DFT results

* t-Te, B interstitial defect: r²SCAN+rVV10 (remark: this charge state isn't settled) distance from the B atom to its nearest neighbour, Te (charge +3) 2.21 Å
* IrF4⁻ formation by gas-phase elimination of atomic O from IrOF4⁻: ωB97M-V//ωB97X-D3(BJ) (remark: not checked against measurements) dissociation energy at 0 K 2.76 eV